First-principles data

clean (110) facet of W, reaction Hf(MeCp)2Me(OMe) → C14H19HfO* + H* (by C-H scission; Hf(MeCp)2Me(OMe) = methoxo(methyl)bis(methylcyclopentadienyl)hafnium) at a full inhibitor layer of 3-hexyne (bound by hexyne → C6H9* + ½ H2; 3.4 per nm²), less one molecule per cell,, A = 1.48 nm² per cell; optB88-vdW//r2SCAN+rVV10 (remark: not checked against measurements; an unconfirmed saddle); transition-state energy relative to the separated reactants: 0.13 eV; activation barrier relative to the adsorbed state: 1.29 eV; ΔE‡ shift of the TS level by the inhibitor (inhibited − uninhibited, best site on each): 2.37 eV
clean (0001) facet of Ru, reaction SiH2(NEt2)2 → C8H21N2Si* + H* (by C-H scission; SiH2(NEt2)2 = bis(diethylamino)silane), A = 1.57 nm² per cell; rev-vdW-DF2//r2SCAN+rVV10 (remark: r2SCAN+rVV10 missed its lab check on barriers; a lower path may exist; other bonds change too); transition-state energy relative to the separated reactants: -3.05 eV; greatest barrier out of a local minimum on the reaction path: 0.62 eV
amorphous Si3N4, surface groups: 4.3 NH2/nm² + 4.3 NH/nm², reaction [C2H3O2]* + HfCp2Cl2 → Cl* + [C2H3O2]Hf(C5H5)2Cl (HfCp2Cl2 = dichlorobis(cyclopentadienyl)hafnium) at a full inhibitor layer of acetic acid (bound by AcOH + NH2* → C2H3O2* + NH3; 4.3 per nm²), A = 1.16 nm² per cell; rev-vdW-DF2//r2SCAN+rVV10 (remark: not checked against measurements; from a constrained structure, not a true saddle; its edge-sharing tetrahedra may be unusually reactive; one patch of a glass that a learned potential made; the slab has a lower form); transition-state energy relative to the separated reactants: 1.65 eV; activation barrier relative to the adsorbed state: 2.43 eV
a-HfO2 slab with 6.7 surface OH per nm², reaction O-H* + Ti(NMe2)4 → O-Ti(NMe2)3* + HNMe2 (Ti(NMe2)4 = tetrakis(dimethylamido)titanium), A = 1.19 nm² per cell; HSE06-D3(BJ)//r2SCAN+rVV10 (remark: r2SCAN+rVV10 missed its lab check on barriers; one patch of a glass that a learned potential made; other bonds change too); transition-state energy relative to the separated reactants: -1.53 eV
a-SiO2 slab with 4.1 surface OH per nm², reaction O-H* + Hf(NMe2)4 → O-Hf(NMe2)3* + HNMe2 (Hf(NMe2)4 = tetrakis(dimethylamido)hafnium) at a full inhibitor layer of trimethoxy(propyl)silane (bound by Si(nPr)(OMe)3 + H* → SiC5H13O2* + CH4O; 2.8 per nm²), less one molecule per cell,, A = 1.45 nm² per cell; r2SCAN+rVV10 (remark: not checked against measurements; one patch of a glass that a learned potential made; the slab has a lower form); transition-state energy relative to the separated reactants: -0.81 eV; activation barrier relative to the adsorbed state: 0.08 eV; E(adsorbed products) − E(separated reactants): -1.91 eV; ΔE_rxn (separated reactants → separated products): -1.16 eV
clean (110) facet of Mo, reaction Mo(PhEt)2 → C16H19Mo* + H* (by C-H scission; Mo(PhEt)2 = bis(ethylbenzene)molybdenum) at a full inhibitor layer of acetic acid (bound by AcOH → C2H3O* + O* + ½ H2; 3.9 per nm²), A = 1.54 nm² per cell; rev-vdW-DF2//r2SCAN+rVV10 (remark: not checked against measurements); transition-state energy relative to the separated reactants: 1.75 eV; ΔE‡ shift of the TS level by the inhibitor (inhibited − uninhibited, best site on each): 4.84 eV; E(adsorbed products) − E(separated reactants): 1.06 eV
a-Al2O3 slab with 7.2 surface OH per nm², reaction MoO2Br2 → MoO2Br* + Br* at a full inhibitor layer of acetylacetone (enol) (bound by Hacac + OH* → C5H7O2* + H2O; 3.6 per nm²), less one molecule per cell,, A = 1.11 nm² per cell; ωB97M-V//r2SCAN+rVV10 (remark: not checked against measurements; from a constrained structure, not a true saddle; one patch of a glass that a learned potential made; the slab has a lower form); transition-state energy relative to the separated reactants: -0.11 eV; activation barrier relative to the adsorbed state: 1.14 eV
bare Cu(111), reaction HfCp(NMe2)3 → C11H22HfN3* + H* (by C-H scission; HfCp(NMe2)3 = (cyclopentadienyl)tris(dimethylamido)hafnium) at a full inhibitor layer of hexafluoroacetylacetone (enol) (bound by Hhfac → C5HO2F6* + ½ H2; 2.7 per nm²), 1.48 nm² cell; optB88-vdW//r2SCAN+rVV10 (remark: not checked against measurements; an unconfirmed saddle; the inhibitors move aside, over an unknown barrier); transition-state energy relative to the separated reactants: 0.51 eV; activation barrier relative to the adsorbed state: 1.36 eV; ΔE‡ shift of the TS level by the inhibitor (inhibited − uninhibited, best site on each): 1.05 eV
Si28B6P4O75 model of BPSG with three B and two P for every 14 Si, reaction P=O + H2O → P(OH)-OH of one molecule with one P=O bond, at one 1.45 Å double bond between the attacked P (bonded to 4 O) and O (bonded to 1 P), selected for its low transition state; r2SCAN on r2SCAN+rVV10 geometries (remark: barely checked against measurements; the glass is a bond-switching model; other bonds change too; probably about 0.2 eV too low, to judge by coupled cluster on molecules; the highest of 2 saddles; a higher saddle may lie on the way); transition-state energy relative to the gas-phase molecule and pristine glass: 0.82 eV
hydroxylated m-ZrO2(-111) with 4.5 bridging OH/nm², reaction O-H* + MoCp2H2 → O-MoH(C5H5)2* + H2 (MoCp2H2 = bis(cyclopentadienyl)dihydridomolybdenum), A = 1.33 nm² per cell; optB88-vdW//r2SCAN+rVV10 (remark: r2SCAN+rVV10 missed its lab check on barriers); transition-state energy relative to the separated reactants: 0.74 eV
a-Ta2O5 slab with 4.7 surface OH per nm², reaction [C2H3O2]H* + Hf(NMe2)4 → [C2H3O2]Hf(NMe2)3* + HNMe2 (Hf(NMe2)4 = tetrakis(dimethylamido)hafnium) at a full inhibitor layer of acetic acid (bound by AcOH + OH* → C2H3O2* + H2O; 3.9 per nm²), less one molecule per cell,, A = 1.27 nm² per cell; rev-vdW-DF2//r2SCAN+rVV10 (remark: not checked against measurements; one patch of a glass that a learned potential made; the slab has a lower form); transition-state energy relative to the separated reactants: -1.03 eV; activation barrier relative to the adsorbed state: 0.20 eV; E(adsorbed products) − E(separated reactants): -2.56 eV; ΔE_rxn (separated reactants → separated products): -1.92 eV
amorphous SiC:H with a hydrogen content of 42 at.% (simulation cell Si40C44H60), reaction Si-Si + H2O → Si-OH + H-Si of one molecule with one Si-Si bond, minimum encountered when sampling such bonds; r2SCAN on r2SCAN+rVV10 geometries (remark: barely checked against measurements; the glass is a bond-switching model; probably about 0.2 eV too low, to judge by coupled cluster on molecules); transition-state energy relative to the gas-phase molecule and pristine glass: 1.47 eV
amorphous hydrogenated silicon carbonitride (a-SiCN:H) containing 39 at.% hydrogen (Si36N22C28H54 model), reaction Si-N + H2S → Si-SH + H-N of one molecule with one Si-N bond, at one representative 1.73 Å Si–N bond, attacked Si coordinated by 2 N and 2 C, leaving N by 1 H and 2 Si at 121° and 123° to that bond; rev-vdW-DF2 on r2SCAN+rVV10 geometries (remark: barely checked against measurements; the glass is a bond-switching model; probably about 0.2 eV too low, to judge by coupled cluster on molecules; the attacked bond doesn't fully break); transition-state energy relative to the gas-phase molecule and pristine glass: 1.49 eV; energy barrier relative to the most stable pre-reaction complex at the bond: 1.76 eV
bare (100) face of TiN, reaction WF6 → WF5* + F* at a full inhibitor layer of aniline (bound by aniline → C6H6N* + ½ H2; 4.5 per nm²), A = 1.78 nm² per cell; r2SCAN+rVV10 (remark: not checked against measurements; from a constrained structure, not a true saddle; the top may be a constrained point on the way into the layer); transition-state energy relative to the separated reactants: 0.71 eV; ΔE‡ shift of the TS level by the inhibitor (inhibited − uninhibited, best site on each): 3.83 eV
methylated silica glass (SiCOH) with three Si atoms for every two methyl groups (simulation cell Si27C18O45H54), reaction Si-CH3 + NH3 → Si-NH2 + CH4 of one molecule with one Si-CH3 bond, single site chosen for a low-energy transition state: bond length 1.83 Å, Si under attack with 3 O and 1 C neighbors, departing C with 3 H and 1 Si neighbors and angles to the bond of 110°, 110° and 112°; rev-vdW-DF2 on r2SCAN+rVV10 geometries (remark: barely checked against measurements; the glass is a bond-switching model; probably about 0.2 eV too low, to judge by coupled cluster on molecules); transition-state energy relative to the gas-phase molecule and pristine glass: 1.70 eV; energy barrier relative to the most stable pre-reaction complex at the bond: 1.36 eV
hydrogenated amorphous Si network (H12Si108) in which 10% of the atoms are H, reaction Si-Si + NH3 → Si-NH2 + H-Si of one molecule with one Si-Si bond, minimum encountered when sampling such bonds; PBE0-D3(BJ) on r2SCAN+rVV10 geometries (remark: barely checked against measurements; a learned potential made the glass; some cells of the glass have a lower form; probably about 0.2 eV too low, to judge by coupled cluster on molecules; the energy may include a settling of the glass); transition-state energy relative to the gas-phase molecule and pristine glass: 0.13 eV